Calculated properties

At the PBEsol on HSE06 geometries level, Fe substituting for Ga paired with a Li interstitial in gallium mononitride (charge 0, spin 2, about Cs symmetry, nucleus: Ga with 4 N at 1.91 to 1.97 Å, 3.19 Å from the atom with the most spin) shows a ⁶⁹Ga nuclear quadrupole coupling eQV_zz/h of -6.87 MHz and a site spin magnetisation (Voronoi-cell integration) of 0.010 electrons. According to r²SCAN+rVV10, tetragonal (P42/nmc) ZrO2 with La on 12.5% of the cation sites and W on 6.25% of the cation sites (stress-free, one quasi-random Zr26La4W2O64 cell) (remark: the tetragonal cell is distorted, and is tetragonal only on average; the cell is held, and may deform if free) has an effective polar phonon frequency of 199 cm⁻¹. According to PBEsol on r²SCAN geometries, an In interstitial in hafnium(IV) carbide (space group Fm-3m, #225) (remark: not checked against measurements; it pushes an atom of C off its site) has an E_sol(In) vs. bulk In of 9.44 eV. According to harmonic transition-state theory on RPBE//rev-vdW-DF2, the reaction Hf(HN(CH3)2)(N(CH3)2)2(NH2)* → Hf(N(CH3)2)2(NH2)* + HN(CH3)2* on Hf/N-terminated HfN(100) (remark: the barrier may be far too high, as the top wasn't joined to the reactant; no saddle, as the path falls straight to the products) has a base-10 logarithm of the forward reaction rate constant in s⁻¹ at 200 °C of 10.6, a base-10 logarithm of the forward reaction rate constant in s⁻¹ at 300 °C of 11.3, a base-10 logarithm of the forward reaction rate constant in s⁻¹ at 400 °C of 11.8 and a log10 of the reverse reaction rate per site in s⁻¹ at unit coverages and 300 °C of 11.5. According to LAK on r²SCAN geometries, an O atom (bonded to 3 Ga; 2.77 Å from the defect) (the higher in coupling of 2 such) at interstitial H (charge -1; as H on metal; nearest metals Ga at 1.6 Å, Ga at 2.5 Å, Ga at 3.0 Å, Ga at 3.2 Å and Ga at 3.3 Å) in glassy Ga₂O₃ (remark: such values missed their lab check; a learned potential made the glass; usually not the lowest form at this charge; includes a lasting rearrangement of the glass) has a ¹⁷O C_Q of 6.13 MHz. At the r²SCAN+rVV10 level, a gain peak (mostly the symmetric C-H stretch of CH3 bonded to N) in the infrared difference spectrum (after less before, reacting groups only, field normal to the surface, 20 cm-1 line width) of the step Hf-O-H* + SiH(NMe2)3 → Hf-O-SiH(NMe2)2* + HNMe2 (earlier: HfCl4 binds at O-H and loses Cl as HCl, then H2O replaces the grafted group's Cl with OH, releasing HCl (three times)) on α-cristobalite SiO₂(101) with a single-silanol density of 4.9 nm⁻² (computational cell 1.6 nm² in area) (remark: such values missed their lab check in r2SCAN+rVV10; the product may have lower forms) shows a vibrational frequency in the harmonic approximation of 2981 cm⁻¹. At the RPBE level, grain boundary diffusion of Ag along the Σ5 (210)[001] symmetric tilt grain boundary in fcc Rh (remark: the same calculation in r2SCAN missed its lab check) shows an energy change on segregation from the lowest-energy site in bulk Rh (negative if energetically favourable) of -0.78 eV. According to RPBE//rev-vdW-DF2, NH₂ adsorbed on a Ru(10-15) slab already carrying 2.4 Me-amd per nm² (1.69 nm² cell, Me-amd: N,N'-dimethylacetamidinate) (remark: the same calculation in rev-vdW-DF2 missed its lab check on clean surfaces; the clean surface's cell may differ in width) has a ΔΔE_ads vs. clean surface (positive = weaker binding) of 0.95 eV. According to harmonic transition-state theory on r²SCAN+rVV10//rev-vdW-DF2, the reaction Co(EtCp)2* → Co(EtCp)* + (EtCp)* on Si-terminated CoSi2(111) precovered with 5.4 Cl per nm² (slab area 1.49 × 10⁻¹⁴ cm² per cell) (remark: the same calculation in rev-vdW-DF2 missed its lab check on clean surfaces' barriers; the saddle has no imaginary mode on a rigid slab; any barrier to entering the layer is left out; DFT didn't follow the whole path; the saddle is mainly another motion than the bond's breaking; may be too fast, as any rise to the separated fragments isn't counted) has a log₁₀ of the reaction probability per gas-surface collision at 300 °C, without blocking by the layer of -5.9. At the LAK on r²SCAN geometries level, a Ga atom (bonded to 5 O; 3.66 Å from the defect) at an O vacancy holding one H (charge -1; as H on metal; the missing O was bonded to 3 In and 1 Ga; nearest metals Ga at 1.8 Å, In at 2.2 Å, In at 2.4 Å, In at 2.7 Å and Ga at 2.8 Å) in amorphous indium gallium oxide with an atomic In:Ga ratio of 1:2 (remark: such values missed their lab check; a learned potential made the glass; metals trap two of the electrons, and in HSE06 such forms are almost never as stable as charge +1; includes a lasting rearrangement of the glass; the sign means little, as η is near 1) shows a ⁷¹Ga QCC (C_Q) of 8.6 MHz. At the HSE06 level, the polar Pca2₁ phase of Hf₀.₅Zr₀.₅O₂ with 12.5 cat.% Y and 6.25 cat.% Mo (zero stress, one Hf₁₃Zr₁₃Y₄Mo₂O₆₄ special quasirandom structure (SQS)) (remark: not checked against measurements) shows an a-axis length of 5.308 angstrom, a b of 5.081 angstrom and a lattice constant c of 5.103 angstrom. At the PBEsol on r²SCAN+rVV10 geometries level, a perovskite (BaTiO₃)_8 cell with 1 H inserted interstitially and Sc occupying 1 of the Ti positions (most favorable arrangement found, cell and ions relaxed, space group P1, referred to pseudo-cubic axes a ≤ b ≤ c) (remark: not checked against measurements) shows an average Born effective charge of Ba along the a axis of 2.78 e, an average Ba Born charge Z* parallel to b of 2.81 e, a site-averaged BEC of Ba along c of 2.78 e, an average Born effective charge of Ti along the a axis of 6.23 e, an average Ti Born charge Z* parallel to b of 5.81 e and a site-averaged BEC of Ti along c of 5.57 e. According to r2SCAN, Ti substituting for Si at the coincidence interface of tetragonal MoSi2(110) with Ta-terminated WC-type TaN(0001) (one solute atom per 0.71 nm², matched at 4:9 surface cells, rotated by 0.1°, TaN strained by 2.8% and 2.5%) (remark: not checked against measurements; an idealized interface, with no sites tried inside the TaN; the host has moments that may be an artifact; the conductor would break within itself first) has an E_seg at the TaN fracture surface vs. a bulk MoSi₂ substitutional site (negative = bound) of -0.20 eV. According to ωB97X-D3(BJ), the gas-phase ligand exchange VOCl3 + Al(N(CH3)2)3 → VO(N(CH3)2)Cl2 + Al(N(CH3)2)2Cl has a singlet TS entropy with respect to the isolated reactants (step 1 of 2, 298 K, 1 bar) of -210.0 J/(mol K) and a zero-point energy contribution to the transition-state enthalpy relative to the separated reactants (singlet pathway, step 1 of 2) of 9.9 kJ mol⁻¹. According to rev-vdW-DF2, AlCl₂I adsorbate on Al/Cu-terminated η2-CuAl(001) slab (axes b < c < a) has a d_min(Al–Cu), adsorbate Al to surface Cu of 2.34 angstrom, a shortest Al-Al bond length at the adsorbate/surface interface of 3.06 angstrom, a d_min(Cl–Al), adsorbate Cl to surface Al of 2.40 angstrom, a d_Al–Cl of the adsorbed species of 2.32 angstrom and a d_Al–I of the adsorbed species of 2.52 angstrom. According to r²SCAN+rVV10, Be-Ge co-doped wurtzite AlN with 16.7% Be and 16.7% Ge on the cation sites (fully relaxed, one Al₃₂Be₈Ge₈N₄₈ SQS, uniform switching through the layered hexagonal (P6_3/mmc) structure) (remark: not checked against measurements) has a ferroelectric switching energy barrier of 325.9 meV per formula unit, an energy of the switched state relative to the initial state, with the dopant sites unchanged of -0.6 meV per formula unit and a ½ΔP on switching, c-axis component of 140.5 μC/cm2. At the rev-vdW-DF2 with spin-orbit coupling level, SnS₂ under ZrSSe (S-Zr-Se from the bottom), AbC BaC-stacked bilayer (stacking written from the bottom layer up, anion sites capitalized, lattice mismatch fully accommodated by strain) (remark: not checked against measurements) shows a Γ-point valence band edge referenced to the upper vacuum level of -5.860 eV, a projected weight of the highest-energy valence band state on layer 1 from the bottom of 0.00 %, a projected weight of the highest-energy valence band state on layer 2 from the bottom of 100 %, a CBM energy at the M point referenced to the top-surface vacuum level of -5.506 eV, a projected weight of the lowest-energy conduction band state on layer 1 from the bottom of 98 % and a projected weight of the lowest-energy conduction band state on layer 2 from the bottom of 2 %. According to RPBE ΔSCF on r²SCAN+rVV10 geometries, an N atom (in C6H18N3Sn; bonded to 2 C and Sn, and to Cu of the surface) of reacted Sn(NMe2)4 (split into C6H18N3Sn (on Cu) and C2H6N (on Cu)) on bare Cu(111) (coverage 0.67 per nm²) (remark: not checked against measurements; other products may be lower) has a N 1s BE shift vs. N bonded to 2 C and Sn in Sn(NMe2)4(g) (WF of adsorbate-free surface added) of -0.75 eV. At the harmonic transition-state theory on optB88-vdW//rev-vdW-DF2 level, the bond-breaking step MoOCl₃* → MoCl₃* + oxygen adatom on molybdenum (110) with a preadsorbed CH₃ density of 7.1 nm⁻² (slab area 1.12 × 10⁻¹⁴ cm² per cell) (remark: the same calculation in rev-vdW-DF2 missed its lab check on clean surfaces' barriers; the saddle has no imaginary mode on a rigid slab; the layer rearranges into a higher form than its reference, and a lower one may exist; may be too fast, as any rise to the separated fragments isn't counted; further bonds break past the saddle) shows a log₁₀ of the reaction probability per gas-surface collision at 300 °C, without blocking by the layer of 0.0. According to r²SCAN with semicore states, an O atom (bonded to 1 In, 2 Ga and 1 Zn at 1.93 to 2.18 Å) in amorphous In-Ga-Zn-O (In:Ga:Zn = 2:1:3) (defect-free, melt-quenched sample 4) (remark: such values missed their lab check; a learned potential made the glass) has a ¹⁷O C_Q of -2.19 MHz. According to r2SCAN, a substitutional B atom paired with a Li interstitial in germanium (at the measured lattice, charge 0, C3v symmetry, local vibrational mode: the 3rd highest of 4, 2-fold degenerate) (remark: may depend on the cell's size and k-points) has a harmonic frequency shift on replacing the defect's ⁷Li with ⁶Li of 27.0 cm⁻¹. According to r²SCAN with semicore states, an O atom (bonded to 2 Ga and 2 Zn at 1.89 to 2.20 Å) in amorphous gallium zinc oxide with an atomic Ga:Zn ratio of 1:2 (defect-free, melt-quenched sample 5) (remark: such values missed their lab check; a learned potential made the glass) has a ¹⁷O C_Q of 2.03 MHz. At the r²SCAN with a full core hole level, an O atom (neighbours Ga at 1.93 Å (which has 4 O), Zn at 2.02 Å (4 O), Zn at 2.02 Å (4 O), In at 2.11 Å (4 O); 3.98 Å from the defect) at an O vacancy (charge 0; the missing O was bonded to 1 In, 2 Ga and 1 Zn; nearest metals In at 1.6 Å, Ga at 2.0 Å, Zn at 2.1 Å, Ga at 2.2 Å and Zn at 3.6 Å) in amorphous In-Ga-Zn-O (In:Ga:Zn = 1:3:2) (spectral broadening 1 eV, measured ZnO peak used as the energy calibration standard) (remark: not checked against measurements; a learned potential made the glass) shows an O K-edge σ_abs at peak 1 of 4 of 0.93 Mb, an O K-edge XANES peak height (absolute cross section, 2nd of 4 peaks) of 1.10 Mb, an O K-edge absorption cross section at the 3rd of 4 peaks of 0.71 Mb and an oxygen K-edge X-ray absorption cross section at peak 4 of 4 of 0.54 Mb. At the r2SCAN level, Ce on Zr's site in HfZrO4 (space group P-1) (an ordered alloy) (remark: this charge state isn't settled) shows a closest cerium–oxygen distance, charge state +2 of 2.14 angstrom, a Ce off-site displacement, q = +2 of 0.21 angstrom, a closest cerium–oxygen distance, charge state +1 of 2.14 angstrom and a Ce off-site displacement, q = +1 of 0.07 angstrom.